DFT results

With r²SCAN+SOC, we obtain for the (100) surface of K3F2Br (space group Immm) (6.4 Å film) an electron affinity of 1.04 eV.
With HSE, we obtain for the (001) surface of Bi2SO6 (space group C2/c) (11.7 Å film) an electron affinity of 2.18 eV.
With HISS, we obtain for the (010) surface of AgTl2CrCl6 (space group C2/m) (10.3 Å film) an electron affinity of 4.36 eV.
Calculations on a (100) slab of monoclinic Pb6S5Te (space group C2/m, No. 12) (10.4 Å film) with r²SCAN yield an electron affinity of 3.15 eV.
Calculations on a (100) slab of tetragonal AgCd2GaS4 (space group I-42m, No. 121) (8.6 Å film) with HSE12 yield an electron affinity of 4.46 eV.
Calculations on the (010) surface of Li3TaO4 (space group C2/m) (7.6 Å film) with HISS+SOC yield an electron affinity of 4.30 eV.
With mTASK, we obtain for a sheet of WMoSTe3 (space group P21/m) (2 layers) an electron affinity of 3.09 eV.
With HISS, we obtain for a (010) slab of monoclinic AlCl5Y4 (space group C2/m, No. 12) (7.5 Å film) an electron affinity of 2.51 eV.
Calculations on a (001) slab of powellite (CaMoO4) (11.3 Å film) with GGA-PBEsol yield an electron affinity of 4.12 eV.
With HSE03, we obtain for a (11-20) slab of rhombohedral ordered In0.2Ga0.2Al0.6P (space group R3m, No. 160) (5.9 Å film) an electron affinity of 4.84 eV.
With MS1, we obtain for the (11-20) surface of BaCaAu2As2 (space group P-3m1) (4.5 Å film) an electron affinity of 2.81 eV.
Calculations on a (001) slab of ferberite (FeO4W) (space group P2/c, No. 13) (7.4 Å film) with r²SCAN yield an electron affinity of 5.28 eV.
Calculations on the (100) surface of NaCaClBr2 (space group Cmcm) (4.1 Å film) with r²SCAN yield an electron affinity of 2.42 eV.
With r²SCAN, we obtain for a (110) slab of monoclinic O7Sr2V2 (space group C2/m, No. 12) (11.8 Å film) an electron affinity of 2.56 eV.
Calculations on a (11-20) slab of rhombohedral ordered Mg0.2Cd0.2Hg0.6S (space group R3m, No. 160) (8.3 Å film) with HSEsol yield an electron affinity of 4.35 eV.
Calculations on a (110) slab of tetragonal AsBiIn2 (space group I-42d, No. 122) (4.6 Å film) with TASK yield an electron affinity of 3.04 eV.
Calculations on a (010) slab of orthorhombic AuLaSSrTe2 (space group Cmcm, No. 63) (21.6 Å film) with HISS+SOC yield an electron affinity of 2.65 eV.
With GGA-PBEsol, we obtain for a (11-20) slab of rhombohedral ordered In0.25Al0.75As0.5Sb0.5 (space group R3m, No. 160) (10.6 Å film) an electron affinity of 4.39 eV.
Calculations on a (101) slab of tetragonal Br4Cl2SeTl2 (space group I4/m, No. 87) (11.6 Å film) with HSE yield an electron affinity of 4.47 eV.
With HSE, we obtain for a (11-20) slab of rhombohedral KP3Zn4 (space group R-3m, No. 166) (6.0 Å film) an electron affinity of 3.36 eV.
Calculations on the (100) surface of CsCaBr3 (space group Cmcm) (8.6 Å film) with HSE yield an electron affinity of 2.07 eV.
With GGA-PBEsol, we obtain for a (001) slab of monoclinic As2Zn (7.8 Å film) an electron affinity of 4.03 eV.
With BEEF-vdW, we obtain for a (100) thin film of BeSiTe4Tl2 (about 8 Å thick (on the ordered crystal's own axes)) an electron affinity of 4.88 eV.
Calculations on a (010) thin film of Br3CaIn (about 14 Å thick) with HSE yield an electron affinity of 2.65 eV.
With HSEsol+SOC, we obtain for the (11-20) surface of Rb2LiIrH6 (space group P-3m1) (8.9 Å film) an electron affinity of 1.82 eV.
Calculations on a (110) slab of tetragonal ordered Mg0.2Cd0.8O (space group I4/mmm, No. 139) (9.3 Å film) with HSE03 yield an electron affinity of 4.05 eV.
With GGA-PBEsol, we obtain for a (100) slab of orthorhombic AuRb3Sn4 (space group Pmmn, No. 59) (14.1 Å film) an electron affinity of 2.63 eV.
Calculations on the (100) surface of BeCu2Br4 (space group I-42m) (14.0 Å film) with r²SCAN+SOC yield an electron affinity of 3.29 eV.
With rev-vdW-DF2, we obtain for a (11-20) slab of rhombohedral CuIrS2 (space group R-3m, No. 166) (14.3 Å film) an electron affinity of 5.14 eV.
Calculations on a nanosheet of InS3Si with r²SCAN yield an electron affinity of 4.41 eV.
With HSE, we obtain for the (100) surface of Cd3Zn2Te5 (space group I-4m2) (4.5 Å film) an electron affinity of 3.01 eV.
With BEEF-vdW, we obtain for a (010) slab of monoclinic KO3Ru (space group P2_1/c, No. 14) (8.2 Å film) (remark: doubtful) an electron affinity of 3.82 eV.